{"formula": "YbNi4As2", "sg": "P42/mnm", "xc": "DFT (PBEsol)", "ΔH_f [eV/atom]": -0.62}
{"formula": "V4GaC3", "sg": "P63/mmc", "xc": "hybrid DFT (HSE06)", "ΔH_f [eV/atom]": -0.66}